First-principles data

Crystal & Case & Functional & On-site force constant of Na (in any direction) [eV/Å²] \\
\hline
periclase (MgO) & sodium at an interstitial site, charge +1 & DFT-PBEsol & 18.3 \\